First-principles data

formula, symmetry, theory, result
Cu3TaTeSe2S, "Cm, #8", DFT-r2SCAN, √⟨u²⟩ per Cartesian component for Cu at 0 K 0.050 Å; √⟨u²⟩ per Cartesian component for Ta at 0 K 0.030 Å; √⟨u²⟩ per Cartesian component for Te at 0 K 0.038 Å; √⟨u²⟩ per Cartesian component for Se at 0 K 0.042 Å; √⟨u²⟩ per Cartesian component for S at 0 K 0.050 Å
LaAlIrO6, "P-31c, #163", DFT-r2SCAN, √⟨u²⟩ per Cartesian component for La at 0 K 0.036 Å; √⟨u²⟩ per Cartesian component for Al at 0 K 0.045 Å; √⟨u²⟩ per Cartesian component for Ir at 0 K 0.027 Å; √⟨u²⟩ per Cartesian component for O at 0 K 0.056 Å
CaZnOS, "Pnma, #62", DFT-r2SCAN, √⟨u²⟩ per Cartesian component for Ca at 0 K 0.050 Å; √⟨u²⟩ per Cartesian component for Zn at 0 K 0.045 Å; √⟨u²⟩ per Cartesian component for O at 0 K 0.057 Å; √⟨u²⟩ per Cartesian component for S at 0 K 0.051 Å
NaMnSb, "P4/nmm, #129", DFT-r2SCAN, √⟨u²⟩ per Cartesian component for Na at 0 K 0.076 Å; √⟨u²⟩ per Cartesian component for Mn at 0 K 0.049 Å; √⟨u²⟩ per Cartesian component for Sb at 0 K 0.040 Å
BaGa(BO3)F2, P63/m, DFT-r2SCAN, √⟨u²⟩ per Cartesian component for Ba at 0 K 0.038 Å; √⟨u²⟩ per Cartesian component for Ga at 0 K 0.038 Å; √⟨u²⟩ per Cartesian component for B at 0 K 0.053 Å; √⟨u²⟩ per Cartesian component for O at 0 K 0.057 Å; √⟨u²⟩ per Cartesian component for F at 0 K 0.066 Å
CsY(SeO3)2, "Pa-3, #205", DFT-r2SCAN, √⟨u²⟩ per Cartesian component for Cs at 0 K 0.048 Å; √⟨u²⟩ per Cartesian component for Y at 0 K 0.038 Å; √⟨u²⟩ per Cartesian component for Se at 0 K 0.040 Å; √⟨u²⟩ per Cartesian component for O at 0 K 0.069 Å
La(SO4)Cl, P21/c, DFT-r2SCAN, √⟨u²⟩ per Cartesian component for La at 0 K 0.037 Å; √⟨u²⟩ per Cartesian component for S at 0 K 0.042 Å; √⟨u²⟩ per Cartesian component for Cl at 0 K 0.055 Å; √⟨u²⟩ per Cartesian component for O at 0 K 0.065 Å
Y2Rh6BC, "Fm-3m, #225", DFT-r2SCAN, √⟨u²⟩ per Cartesian component for Y at 0 K 0.037 Å; √⟨u²⟩ per Cartesian component for Rh at 0 K 0.035 Å; √⟨u²⟩ per Cartesian component for B at 0 K 0.058 Å; √⟨u²⟩ per Cartesian component for C at 0 K 0.057 Å
cubic CdTe, -, r²SCAN+rVV10, √⟨u²⟩ per Cartesian component for Cd at 0 K 0.049 Å; √⟨u²⟩ per Cartesian component for Te at 0 K 0.043 Å
CuScZrS4, "Imma, #74", DFT-r2SCAN, √⟨u²⟩ per Cartesian component for Cu at 0 K 0.050 Å; √⟨u²⟩ per Cartesian component for Sc at 0 K 0.047 Å; √⟨u²⟩ per Cartesian component for Zr at 0 K 0.040 Å; √⟨u²⟩ per Cartesian component for S at 0 K 0.050 Å
Sr3Ca5Te8, R-3m, r²SCAN+rVV10, √⟨u²⟩ per Cartesian component for Sr at 0 K 0.045 Å; √⟨u²⟩ per Cartesian component for Ca at 0 K 0.055 Å; √⟨u²⟩ per Cartesian component for Te at 0 K 0.041 Å
Ca3Gd4O9, "R3, #146", DFT-r2SCAN, √⟨u²⟩ per Cartesian component for Ca at 0 K 0.051 Å; √⟨u²⟩ per Cartesian component for Gd at 0 K 0.032 Å; √⟨u²⟩ per Cartesian component for O at 0 K 0.064 Å
ilmenite-type MnGeO3, -, r²SCAN+U, √⟨u²⟩ per Cartesian component for Mn at 0 K 0.043 Å; √⟨u²⟩ per Cartesian component for Ge at 0 K 0.033 Å; √⟨u²⟩ per Cartesian component for O at 0 K 0.052 Å
Li2O2, "Pnma, #62", DFT-r2SCAN, √⟨u²⟩ per Cartesian component for Li at 0 K 0.082 Å; √⟨u²⟩ per Cartesian component for O at 0 K 0.061 Å
Sr2LaRuO6, "P2_1/c, #14", DFT-r2SCAN, √⟨u²⟩ per Cartesian component for Sr at 0 K 0.043 Å; √⟨u²⟩ per Cartesian component for La at 0 K 0.033 Å; √⟨u²⟩ per Cartesian component for Ru at 0 K 0.030 Å; √⟨u²⟩ per Cartesian component for O at 0 K 0.062 Å
Rb2Li2GeO4, "P-1, #2", DFT-r2SCAN, √⟨u²⟩ per Cartesian component for Rb at 0 K 0.052 Å; √⟨u²⟩ per Cartesian component for Li at 0 K 0.080 Å; √⟨u²⟩ per Cartesian component for Ge at 0 K 0.039 Å; √⟨u²⟩ per Cartesian component for O at 0 K 0.064 Å